Calculated properties

Calculations on Ti4ZnGa3 (space group Fmmm) with r2SCAN yield a colour parameter L* of 75, an a* value of 0.00, a CIE b* of 1 and a colour coordinate C* (CIELAB) of 1.